First-principles data

Calculations on NbGaBaO5 (#15) with r2SCAN meta-GGA yield a field gradient Vzz (Ba) of 18.3 ×10²¹ V/m², a field gradient's asymmetry (Ba) of 0.07, a quadrupole coupling size (Ba) of 104 MHz, a highest NQR line (Ba) of 52.1 MHz, a field gradient Vzz (Ga) of 1.58 ×10²¹ V/m² and a field gradient's asymmetry (Ga) of 0.97.